Computed values

At the r²SCAN level, AgCuIn2Te2S2 (Fmm2) shows a ΔE_mix vs. I-42m AgCuIn2S4 and I-42m AgCuIn2Te4 of 41.84 meV atom⁻¹.

According to r²SCAN, W substituting for Ni in Ni2SiO4 (Fd-3m) (12.5% W) has a lattice parameter along the a axis of 8.126 Å, a mean dopant-site bond length (CN = 6) of 2.114 Å and a change in cell volume per atom of 3.162 %.

According to MACE-MPA-0 (machine-learned potential), the ordered AlP0.25As0.5Sb0.25(100) surface (I-42m) (t_film = 8.6 Å) has a specific surface energy of 0.94 J m⁻².

At the r²SCAN level, Sr substituting for Na in NaBC (P63/mmc) (12.5% Sr) shows a lattice parameter along the a axis of 2.832 Å, a c-axis length of 8.470 Å, a mean dopant-site bond length (CN = 18) of 2.753 Å and a change in cell volume per atom of 3.736 %.

At the MS1 level, a (11-20)-oriented slab of LaFe2Si (film thickness ~8 Å, plane indexed on the ordered lattice) shows a magnetization M of 0.81 Bohr magnetons per atom.

According to HSE, a substitutional magnesium impurity at the vanadium site (Mg_V) in VNbO4 (Pbcn) (1 in every 8 substituted) has a density of states within about 0.4 eV of the Fermi energy of 0.001 states/eV per atom, a total spin moment ms of the cell of 13 μ_B and a largest local spin magnetic moment μ_spin of 1.614 μ_B.

According to GGA-PBEsol, ordered Rb0.5Na0.5PbSb0.25As0.75 (Cm) has a formation energy of -0.26 eV/atom.

At the LDA level, BiSO3F (P2_1/m) (remark: doubtful: it includes the strain energy of another functional's geometry) shows a formation energy of -1.71 eV/atom.

According to GGA-PBEsol, a neutral missing carbon atom (v_C) in Hf3SiC (Cmcm) (relative to the pure elements, supercell of 30 atoms) has an E_f of 2.49 eV.

At the GW (G0W0 from r2SCAN) level, Re2SSe2Te (P-1) shows a calculated energy band gap of 1.43 eV.

According to HSE, YGe2NbO8 (I-4m2) has a calculated widest band gap in the vicinity of the Fermi level of 4.549 eV and a calculated energy gap between occupied and unoccupied states of 4.549 eV.

At the CAM-B3LYP level, a neutral silver interstitial (Ag_i) in KAgRuCl6 (P312) (27 atoms per supercell) (remark: doubtful: the cells may be in different spin or electronic states, so their differences needn't come from the stated change) shows a calculated widest band gap in the vicinity of the Fermi level of 3.344 eV.

According to SevenNet-l3i5+D3(BJ) (machine-learned potential), In2AlTe3 (C2/m) has a bulk modulus B of 22 GPa.

According to BEEF-vdW, a substitutional platinum impurity at the titanium site (Pt_Ti) (site 2 of 2) in Ti3NiS6 (R-3) (8.33% Pt substitution) has a density of states within about 0.4 eV of the Fermi energy of 0.544 states/eV per atom.

According to HSE12s, Ti2NiB2 (P4/mbm) has a density of states within about 0.4 eV of the Fermi energy of 0.338 states/eV per atom.

According to vdW-DF-C09, the Co4Pt4Ni(110) surface (I4/mmm) (t_film = 11.2 Å) has a density of states within about 0.2 eV of the Fermi energy of 1.270 states/eV per atom, a spin polarization near EF of -61.37 % and a largest local spin magnetic moment μ_spin of 1.961 μ_B.

At the rev-vdW-DF2 level, Ge substituting for Te (6-fold site) in Te4O9 (R-3) (1 in 8) (remark: doubtful: the moment doesn't fit the electron count, so bands are partly filled on this k-mesh) shows a total spin moment ms of the cell of 1.858 μ_B and a largest local spin magnetic moment μ_spin of 0.135 μ_B.

According to rVV10, a neutral tin antisite on the selenium site (Sn_Se) (site 1 of 4) in SnPtSe4 (P-3m1) (48 atoms per supercell) has a density of states within about 0.4 eV of the Fermi energy of 0.277 states/eV per atom.

According to GGA-PBEsol, ZrTi2Te4 (C2/m) has a mean atomic volume of 24.3 A^3/atom.

According to HSE, the FrSeO2F(010) surface (P2_1/m) (t_film = 16.5 Å) has a CBM depth below vacuum of 2.23 eV.

At the GGA-PBEsol level, a neutral Pd-on-Ni antisite (site 6 of 7) in CoPdNi10 (Imm2) (36-atom cell) shows a density of states within about 0.4 eV of the Fermi energy of 1.503 states/eV per atom, a spin polarization near EF of -68.44 %, a total spin moment ms of the cell of 25.03 μ_B and a largest local spin magnetic moment μ_spin of 1.810 μ_B.

At the PBEsol+DMFT level, MgRuPb2O6 (C2/m) shows a largest screened d-shell local moment in the paramagnetic phase of 1.247 μ_B and a largest instantaneous d-shell moment m_inst of 2.009 μ_B.

At the HSE06+D3(BJ) level, Mo3S2Se4 (Cm) shows a calculated direct band gap of 1.981 eV and a mh* (harmonic average over directions) of 0.776 mₑ.

At the TM level, the BaCaZnAs2(110) surface (Cmc2_1) (t_film = 8.4 Å) (remark: doubtful: it includes the strain energy of another functional's geometry) shows a specific surface energy of 1.00 J m⁻².

According to r²SCAN, a neutral Ag-on-Pd antisite in LaPdAg2In4 (R-3m) (32-atom cell, from the pure elements) has an E_f of 1.06 eV.

At the GGA-PBEsol level, a neutral N vacancy in Ba4SrB3N6 (Im-3m) (28-atom cell) shows a density of states within about 0.4 eV of the Fermi energy of 0.429 states/eV per atom.

At the r2SCAN+D3(BJ) level, the CaSc4Zn5(101) surface (P4/mmm) (t_film = 9.9 Å) shows a density of states within about 0.2 eV of the Fermi energy of 0.895 states/eV per atom.

According to GGA-PBEsol, a (110)-oriented slab of VNi5 (~9 Å thick ({311} of the parent cubic lattice), outermost Ni replaced by Co) (remark: doubtful) has a workfunction of 4.67 eV.

At the r2SCAN+D3(BJ) level, ScCl2Br (C2/m) shows a mean atomic volume of 27.3 A^3/atom.

According to MACE-MPA-0 (machine-learned potential), silver(II) sulfate (I-4) (remark: doubtful: it relaxed to a cell whose proportions differ from the given one's by over 8%) has an elastic stiffness constant C44 of 11.81 GPa, an isotropic Poisson ratio (VRH) of 0.209, a polycrystalline longitudinal sound velocity of 2.967 km s⁻¹, a polycrystalline shear wave velocity of 1.799 km s⁻¹ and a θD from elastic constants of 236.2 K.

According to r²SCAN, a sheet of MgTeMoO6 (P21212) (1 layer) has an electron band mass of 1.09 mₑ.

According to r2SCAN+SOC, a neutral missing carbon atom (v_C) (site 2 of 2) in Zr8In2C3N3 (P-3m1) (relative to the pure elements, supercell of 48 atoms) (remark: doubtful: it includes the strain energy of another functional's geometry) has an E_f of 2.87 eV.